| Crystal | Space group | System | Method | Remark | Energy of formation [eV] |
|---|---|---|---|---|---|
| In3Al5P6Sb2 | Cm | neutral antisite antimony on the indium sublattice (site 3 of 3), 48-atom simulation cell, with respect to the elemental phases | DFT-PBEsol | doubtful: it relaxed to a cell whose proportions differ from the given one's by over 8% | 2.0 |
| Na2SnF6 | P-31m | neutral antisite tin on the sodium sublattice, 27-atom simulation cell, with respect to the elemental phases | DFT-HSE06 | doubtful: it includes the strain energy of another functional's geometry | 5.7 |
| Mg4Sc5Au | P4/mmm | neutral gold vacancy, 40-atom simulation cell, with respect to the elemental phases | PET-OMAD-S (machine-learned potential) | - | 2.5 |
| Au4Zn3In | P4/mmm | neutral zinc vacancy (site 2 of 3), 32-atom simulation cell, with respect to the elemental phases | MACE-MPA-0 (machine-learned potential) | - | 0.4 |
| InAl7N8 | Pm | neutral N vacancy (site 3 of 8), 32-atom cell, from the pure elements | DFT-PBEsol | - | 4.1 |
| MgZr2Sn | I4/mmm | neutral Mg-on-Sn antisite, 36-atom cell, from the pure elements | DFT-PBEsol | - | 2.0 |
| Mg3GeSi4N8 | C2 | neutral nitrogen vacancy (site 3 of 4), 32-atom simulation cell, with respect to the elemental phases | mBEEF | doubtful: it includes the strain energy of another functional's geometry | 4.6 |
| Ti4MoSi3 | Cmmm | neutral Ti-on-Mo antisite, 32-atom cell, from the pure elements | r²SCAN+D3(BJ) | - | -0.1 |
| Sc2MoAl3 | R-3m | neutral Sc vacancy, 24-atom cell, from the pure elements | DFT (LDA) | - | 3.2 |
| ZrVNi | Amm2 | neutral Zr vacancy (next to 5 Ni, 7 V and 4 Zr), 36-atom cell, from the pure elements | r²SCAN+rVV10 | - | 3.4 |
| Sn3Te4 | R-3m | neutral Te interstitial, 28-atom cell, Sn-rich | MACE-MPA-0 (machine-learned potential) | doubtful: it includes the strain energy of another functional's geometry | 0.8 |
| PdNiIn2 | Fm-3m | neutral antisite nickel on the palladium sublattice, 32-atom simulation cell, with respect to the elemental phases | DFT-r2SCAN | - | 0.8 |
| Sc2GaAl2N5 | R3m | neutral aluminum vacancy (site 1 of 2), 40-atom simulation cell, with respect to the elemental phases | DFT (LDA) | doubtful: it includes the strain energy of another functional's geometry | 8.1 |
| NbTi5Si6 | Immm | neutral silicon vacancy (site 1 of 3), 24-atom simulation cell, with respect to the elemental phases | DFT-r2SCAN | - | 1.8 |
| Ga5Al3As4Sb4 | Cm | neutral As-on-Sb antisite (site 3 of 4), 32-atom cell, from the pure elements | MACE-MPA-0+D3(BJ) (machine-learned potential) | - | -0.6 |
| YAuAgAl | F-43m | neutral antisite silver on the aluminum sublattice, 32-atom simulation cell, with respect to the elemental phases | PET-OMAD-S (machine-learned potential) | - | 0.5 |
| Ti2IrPtCu2Al2 | P-4m2 | neutral copper vacancy (site 1 of 2), 32-atom simulation cell, with respect to the elemental phases | DFT-HSE06 | doubtful: it includes the strain energy of another functional's geometry | 0.4 |
| V2Pd2C | R-3m | neutral palladium vacancy, 35-atom simulation cell, with respect to the elemental phases | DFT-PBEsol | - | 2.3 |
| LaZnAl | C2/m | neutral carbon interstitial, 24-atom simulation cell, with respect to the elemental phases | TM | doubtful: it includes the strain energy of another functional's geometry | 0.9 |
| β-LiPb | Pm-3m | neutral Pb-on-Li antisite, 32-atom cell, Pb-rich | DFT-HSE06 | doubtful: it includes the strain energy of another functional's geometry | 0.6 |
| Ba2PtSi | R3m | neutral silicon vacancy, 28-atom simulation cell, with respect to the elemental phases | r²SCAN+SOC | doubtful: it includes the strain energy of another functional's geometry | 1.4 |
| Y3Au2Ag | P4/mmm | neutral gold vacancy, 24-atom simulation cell, with respect to the elemental phases | DFT-r2SCAN | - | 2.3 |
| Mo3S3Se2Te | P1 | neutral sulfur vacancy (site 2 of 3), 36-atom simulation cell, with respect to the elemental phases | r²SCAN+rVV10 | doubtful: it includes the strain energy of another functional's geometry | 3.3 |
| LiSrCrF6 | P312 | neutral interstitial fluorine, 27-atom simulation cell, with respect to the elemental phases | DFT-HSE06 | doubtful: it includes the strain energy of another functional's geometry | 0.2 |
| Ga5AlN6 | Pm | neutral gallium vacancy (site 5 of 5), 24-atom simulation cell, with respect to the elemental phases | MACE-MPA-0 (machine-learned potential) | - | 7.0 |
| Cd4S2SeTe | Amm2 | neutral antisite cadmium on the tellurium sublattice, 32-atom simulation cell, with respect to the elemental phases | DFT-r2SCAN | - | 3.0 |
| MgCdZn2O4 | Cmmm | neutral Mg-on-Cd antisite, 32-atom cell, from the pure elements | DFT-PBEsol | - | -3.6 |
| NiTeS | - | neutral Ni vacancy in a sheet, 36-atom cell, from the pure elements | GAM | doubtful: it includes the strain energy of another functional's geometry | -0.6 |
| RuPdSi4 | R-3m | neutral antisite ruthenium on the palladium sublattice, 24-atom simulation cell, with respect to the elemental phases | PET-MAD-S 1.6 (machine-learned potential) | - | -0.2 |
| Pd2AgCu5 | I4/mmm | neutral Pd vacancy, 32-atom cell, from the pure elements | DFT-PBEsol | - | 1.8 |
| SrPd2Bi2 | P-1 | neutral palladium vacancy (9-fold site), 30-atom simulation cell, with respect to the elemental phases | DFT-PBEsol | - | 0.8 |
| Fe3PtNi4 | I4/mmm | neutral iron vacancy (next to 4 Fe and 8 Ni), 32-atom simulation cell, with respect to the elemental phases | MACE-MPA-0 (machine-learned potential) | - | 1.3 |